First-principles data

With DFT-r2SCAN, we obtain for AgAu3In (P21/m) a density of states at the Fermi level with spin-orbit coupling of 0.29 per eV per atom.

Calculations on HfZrFe4 (F-43m) with DFT-r2SCAN yield a density of states at the Fermi level with spin-orbit coupling of 0.56 per eV per atom and an atomisation energy per atom including spin-orbit effects of 5.23 eV per atom.

With DFT-r2SCAN, we obtain for Y3Ir3Al (#63) a density of states at the Fermi level with spin-orbit coupling of 0.50 per eV per atom and an atomisation energy per atom including spin-orbit effects of 5.94 eV per atom.

With DFT-r2SCAN, we obtain for W2Mn5AlB2 (#127) a density of states at the Fermi level with spin-orbit coupling of 0.53 per eV per atom and an atomisation energy per atom including spin-orbit effects of 4.88 eV per atom.

With r2SCAN+rVV10, we obtain for NbW2Se2S4 (#160) a density of states at the Fermi level with spin-orbit coupling of 0.34 per eV per atom.

Calculations on Cs4PuF10 (#87) with DFT-r2SCAN yield a density of states at the Fermi level with spin-orbit coupling of 0.57 per eV per atom.

Calculations on AuAlBr5 (C2/c) with r2SCAN+rVV10 yield a density of states at the Fermi level with spin-orbit coupling of 0.06 per eV per atom.

With DFT-r2SCAN, we obtain for Sr2Au6AlSi (#166) a density of states at the Fermi level with spin-orbit coupling of 0.32 per eV per atom.

With DFT-r2SCAN, we obtain for PtRhO4 (Cmmm) a density of states at the Fermi level with spin-orbit coupling of 0.40 per eV per atom and an atomisation energy per atom including spin-orbit effects of 4.42 eV per atom.

With DFT-r2SCAN, we obtain for CeYBiO2 (#107) a density of states at the Fermi level with spin-orbit coupling of 0.49 per eV per atom.

With DFT-r2SCAN, we obtain for Nb5Rh6Au (#71) a density of states at the Fermi level with spin-orbit coupling of 0.69 per eV per atom.

Calculations on Sc2WRu5B2 (P4/mbm) with DFT-r2SCAN yield a density of states at the Fermi level with spin-orbit coupling of 0.60 per eV per atom and an atomisation energy per atom including spin-orbit effects of 6.42 eV per atom.

Calculations on Au4Zn3 (R-3) with DFT-r2SCAN yield a density of states at the Fermi level with spin-orbit coupling of 0.25 per eV per atom.

With r2SCAN+rVV10, we obtain for Tl4TeSe4 (#12) a density of states at the Fermi level with spin-orbit coupling of 0.014 per eV per atom.

With DFT-r2SCAN, we obtain for ordered Hf0.5Zr1.5Ir (#26) a density of states at the Fermi level with spin-orbit coupling of 0.68 per eV per atom and an atomisation energy per atom including spin-orbit effects of 6.70 eV per atom.

With DFT-r2SCAN, we obtain for SrLaPt2P2 (#164) a density of states at the Fermi level with spin-orbit coupling of 0.20 per eV per atom.

Calculations on Mg6PdSn2 (#189) with DFT-r2SCAN yield a density of states at the Fermi level with spin-orbit coupling of 0.34 per eV per atom.

With DFT-r2SCAN, we obtain for MgTi2Pt9 (#123) a density of states at the Fermi level with spin-orbit coupling of 0.59 per eV per atom and an atomisation energy per atom including spin-orbit effects of 5.62 eV per atom.

With DFT-r2SCAN, we obtain for Ti2ReHg (#123) a density of states at the Fermi level with spin-orbit coupling of 0.68 per eV per atom.

Calculations on Ce2OsN3 (Immm) with DFT-r2SCAN yield a density of states at the Fermi level with spin-orbit coupling of 0.66 per eV per atom.

With DFT-r2SCAN, we obtain for Y2IrGa3 (#194) a density of states at the Fermi level with spin-orbit coupling of 0.24 per eV per atom.

With DFT-r2SCAN, we obtain for Ca3Au2 (#148) a density of states at the Fermi level with spin-orbit coupling of 0.51 per eV per atom.

Calculations on PtCu3Zn4 (#51) with DFT-r2SCAN yield a density of states at the Fermi level with spin-orbit coupling of 0.28 per eV per atom and an atomisation energy per atom including spin-orbit effects of 3.07 eV per atom.

Calculations on Sc2Pt4AlSi (Amm2) with DFT-r2SCAN yield a density of states at the Fermi level with spin-orbit coupling of 0.27 per eV per atom and an atomisation energy per atom including spin-orbit effects of 5.80 eV per atom.

With DFT-r2SCAN, we obtain for Na2ZrSnS4 (P2/m) a density of states at the Fermi level with spin-orbit coupling of 0.06 per eV per atom.

Calculations on YbPtAl (Pnma) with DFT-r2SCAN yield a density of states at the Fermi level with spin-orbit coupling of 1.82 per eV per atom.

Calculations on Cu6AuGe (#187) with DFT-r2SCAN yield a density of states at the Fermi level with spin-orbit coupling of 0.30 per eV per atom.

With DFT-r2SCAN, we obtain for ScMg4Pt15 (#123) a density of states at the Fermi level with spin-orbit coupling of 0.89 per eV per atom and an atomisation energy per atom including spin-orbit effects of 5.10 eV per atom.

With DFT-r2SCAN, we obtain for HfMn6Ga2Sn4 (#191) a density of states at the Fermi level with spin-orbit coupling of 0.51 per eV per atom.

With DFT-r2SCAN, we obtain for Li2PbIrCl8 (#10) a density of states at the Fermi level with spin-orbit coupling of 0.35 per eV per atom.

Calculations on FePtCu (#11) with DFT-r2SCAN yield a density of states at the Fermi level with spin-orbit coupling of 0.46 per eV per atom and an atomisation energy per atom including spin-orbit effects of 4.71 eV per atom.

Calculations on La3Pt4Ge2Si2 (#71) with DFT-r2SCAN yield a density of states at the Fermi level with spin-orbit coupling of 0.56 per eV per atom.